First-principles data

Task: estimate the DFT (LDA) result for ordered GeS0.25Se0.5Te0.25 in Pm (+1% uniaxial strain along [100]).
Answer: theoretical electronic band gap 0.66 eV

Task: estimate the DFT-PBE result for AlAs (aluminium arsenide) (-2.4% uniaxial strain along [001]).
Answer: theoretical electronic band gap 1.29 eV
Measurements on unstrained AlAs (F-43m) find a band gap of 2.16 eV (298 K).

Q: What does WC give for a sheet of ZrS2 (on the lattice of SnS2)?
A: The theoretical electronic band gap is 1.11 eV.

Task: estimate the DFT (LDA) result for NbRuBa2O6 in P4/mmm (-1.5% biaxial strain in the (110) plane).
Answer: theoretical electronic band gap 0.00 eV

Q: What does HSE06@PBE give for Y2LuLaO6 in P3m1?
A: The theoretical electronic band gap is 5.93 eV.

Task: estimate the DFT-PBE result for ordered ZnS0.875Se0.125 in Pm (+3% uniaxial strain along [010]).
Answer: theoretical electronic band gap 1.76 eV

Task: estimate the hybrid DFT (HSE06) result for ordered InGa0.5Al0.5O3 in R3.
Answer: theoretical electronic band gap 3.52 eV

Q: What does SCAN give for Al4CuMn in I422?
A: The theoretical electronic band gap is 0.00 eV.

Q: What does DFT (r2SCAN) give for Co6HfZr2Si6 in C2/m (-0.8% biaxial strain in the (001) plane)?
A: The theoretical electronic band gap is 0.00 eV.

Q: What does DFT-PBE give for K2TiCl6 (potassium hexachlorotitanate(IV)) in P21/c?
A: The theoretical electronic band gap is 2.19 eV.

Q: What does DFT-PBEsol give for Sn2Ni2Cu3Ag in Amm2 (at 16 GPa)?
A: The theoretical electronic band gap is 0.00 eV.

Task: estimate the DFT-PBEsol result for a sheet of BiSbSe3 (-2% uniaxial strain along a shortest lattice vector).
Answer: theoretical electronic band gap 0.62 eV

Q: What does DFT-PBEsol give for Ta4MnS8 in P63/mmc (+1.5% shear strain between [1-100] and [11-20]) (remark: not the ground state)?
A: The theoretical electronic band gap is 0.00 eV.
Experimentally, unstrained Ta4MnS8 (P63/mmc) has a band gap of 0 eV (metallic, no gap).

Q: What does PBE0@PBE give for SnCO4 in I-4 (+2.4% biaxial strain in the (001) plane)?
A: The theoretical electronic band gap is 5.08 eV.

Q: What does DFT-PBE give for Ga3N2As in I-4m2 (-3% biaxial strain in the (100) plane)?
A: The theoretical electronic band gap is 0.00 eV.

Q: What does HSE06@PBE give for orthorhombic barium diiodide in Pnma?
A: The theoretical electronic band gap is 4.17 eV.

Task: estimate the DFT-PBEsol result for Ti2NbHfO8 in Cmm2 (at 5 GPa).
Answer: theoretical electronic band gap 0.00 eV

Q: What does hybrid DFT (HSE06) give for a sheet of TiPO3?
A: The theoretical electronic band gap is 0.00 eV.

Q: What does revPBE give for AlGaInN3 in Cm (-1.2% biaxial strain in the (010) plane)?
A: The theoretical electronic band gap is 1.47 eV.

Q: What does WC give for PtNi7 in Fm-3m?
A: The theoretical electronic band gap is 0.00 eV.

Q: What does hybrid DFT (HSE06) give for ordered MoS1.75Se0.25 in P3m1 (-1.5% biaxial strain in the (0001) plane)?
A: The theoretical electronic band gap is 1.21 eV.

Task: estimate the DFT-PBE result for Nb in Im-3m (+1.5% biaxial strain in the (001) plane, other dimensions held).
Answer: theoretical electronic band gap 0.00 eV
In experiments on unstrained Nb (Im-3m), the band gap is 0 eV (a metal, no gap).

Q: What does GW (G0W0 from PBE) give for 4H-carborundum in P63mc (+1% biaxial strain in the (0001) plane)?
A: The theoretical electronic band gap is 3.05 eV.
As measured, unstrained SiC (4H, P63mc) has a band gap of 3.2 eV (300 K).

Task: estimate the LAK result for AlNbHfLu in Pmm2.
Answer: theoretical electronic band gap 0.00 eV